Computed values

orthorhombic Al9 Mn3 Y2 (Cmcm), (023) surface | r²SCAN | surface energy σ: 1.5 J/m^2
cubic Ge1 O6 Se1 Te1 (P213), (201) surface | r2SCAN+rVV10 | surface energy σ: 1.1 J/m^2
rhombohedral Al4 Ge1 Pd3 (R3m), (10-17) surface | r²SCAN | surface energy σ: 1.2 J/m^2
orthorhombic Ag1 K2 Se4 V1 (Fddd) | r2SCAN+rVV10 | computed bandgap: 0.8 eV